First-principles data

crystal  space group  case  theory  remark  result
ordered In0.2Ga0.6Al0.2N  R3m  -  HSE06  -  calculated minimum direct band gap 1.969 eV
Sc2ZnAl3  P63/mmc  -  PET-OMAD-S (machine-learned potential)  without LO-TO splitting  highest-frequency Γ mode without LO–TO splitting 439 cm-1
Sr2AsBr  R-3m  +3.6% (0001) biaxial strain, out-of-plane dimension fixed  PBE0  -  calculated minimum direct band gap 2.653 eV
Rb2ZnCl4  I4/mmm  -  v2-sregTM  -  hole effective mass (harmonic mean over directions) 0.930 mₑ
ordered In1.5Al0.5S3  Cm  +2.4% shear deformation between [100] and [010]  r2SCAN+D3(BJ)  doubtful: the cells may differ in a second way, such as a distortion that only some of them made, so their differences needn't come from the stated change  lowest optical phonon frequency at Γ (imaginary shown as negative) 20.86 cm-1
Hf2PdAg  Fm-3m  -  r²SCAN  -  volume 18.7 A^3/atom
BeSeO4  I-4  -  PBEsol  -  me* 0.78 mₑ
SnGeSi  C2/m  -1.6% biaxial strain in the (100) plane  HSE06  without LO-TO splitting  highest-frequency Γ mode without LO–TO splitting 460 cm-1
ordered Ca2Ta0.5Nb0.5P3  C2  -  r²SCAN  -  calculated E_gap 0.00 eV
VZr2CN2  Imm2  -  r²SCAN  -  ρ 6.686 g/cm^3; average nearest-neighbor distance 2.183 angstrom; unit-cell parameter a 3.169 angstrom; b-axis length 4.520 angstrom; length of lattice vector c 9.482 angstrom; average V-site bond length (6 nearest neighbors) 2.219 angstrom
HfZrPtSe6  P3m1  -1% equibiaxial strain in (0001)  rVV10  -  lowest optical phonon frequency at Γ (imaginary shown as negative) 20.33 cm-1
MgBe2Se2S  Cc  -  r²SCAN  -  formation enthalpy -1.16 eV/atom
LaGdY2Bi2  C2/m  -  PBEsol  -  volume 29.0 A^3/atom
Be2Hg2ZnS5  I-4m2  -3.6% uniaxial strain along [110], other dimensions held  r²SCAN  without LO-TO splitting  highest-frequency Γ mode without LO–TO splitting 593 cm-1
In2Ga2P3Bi  Cmm2  -  r²SCAN  -  bulk modulus B0 62 GPa
AlB3N3As  R3m  -  MS-PBEl  -  DOS near EF (about ±0.2 eV) 0.105 states/eV per atom